Simulation summary

- free-standing (001) slab of polar orthorhombic (Pca21) HfO2 with 6 cation layers, polar axis [001], 26 Å² surface cell with 1 × (N substituted for O on the P+ surface, H⁺ adsorbed on the P− surface): r²SCAN+rVV10 (remark: not checked against measurements; rough, as the bare film leaves this phase) ΔE_rxn per surface charge pair for bare slab + NH3 → modified slab + H2O 2.905 eV